Calculated properties

Compound; Space group; System; Functional; Remark; Result; observed
Ni₃Te₂; No. 11; (010) surface, t_film = 11.5 Å; MACE-MPA-0 (machine-learned potential); -; γ_surf 0.7 J m-2; -
TaNbS4; P-6m2; -; r2SCAN+rVV10; doubtful; density of states within about 0.4 eV of the Fermi energy 0.627 states/eV per atom; -
ordered Zr₀.₅Ti₀.₅N; No. 12; neutral titanium-site vacancy (V_Ti) (site 2 of 2), pure-element reservoirs, 24-atom supercell; BLYP; doubtful: it includes the strain energy of another functional's geometry; E_form 2.1 eV; -
ordered W₀.₂₅Mo₀.₇₅Se₀.₅Te₁.₅; -; neutral tungsten on the tellurium site (W_Te) (site 3 of 6) in a sheet, 24 atoms per supercell; vdW-DF-C09; -; density of states within about 0.4 eV of the Fermi energy 0.374 states/eV per atom; -
4H-SiC; P63mc; Al substituting for Si (site 2 of 2), 1 in 16; PBE; -; "calculated largest energy gap near the Fermi level 2.037 eV; calculated energy gap between occupied and unoccupied states 0.000 eV"; undoped SiC (4H, P63mc): band gap = 3.23 eV (indirect)
Nb2CP; P63/mmc; -; PET-OMat-S (machine-learned potential); -; enthalpy of formation -0.8 eV per atom; -
MnFe2Al; Immm; Pt substituting for Fe, under +0.75% of biaxial strain in the (100) plane ({110} on the underlying cubic axes), 1 in 16; PBEsol; -; "length of lattice vector a 3.983 Å; unit-cell edge length b 3.990 Å; unit cell dimension c 5.628 Å; ⟨d⟩ from the doped site to its 8 NNs 2.516 Å; atomic volume change ΔΩ/Ω0 0.977 %"; -
ordered TiSe₀.₅S₀.₅; No. 44; -; rVV10; -; density of states within about 0.2 eV of the Fermi energy 0.190 states/eV per atom; -